DFT results

Formula & Space group & Case & Method & Remark & ²⁷Al Fermi contact coupling A$_{iso}$ [MHz] & Axial part b of the aluminum-27 hyperfine interaction (A∥ = A$_{iso}$ + 2b) [MHz] \\
\hline
alpha-Al2O3 & R-3c & Ge on Al's site next to a vacancy of Al, charge +1, spin 3/2, about C3 symmetry, nucleus: Al with 6 O at 1.84 to 1.99 Å, 1.87 Å from the atom with the most spin, mean of 3 alike & r²SCAN on HSE06 geometries & a state with opposed spins is lower; the ground state is unsure; the isotropic part lacks core polarization & -6.56 & 0.36 \\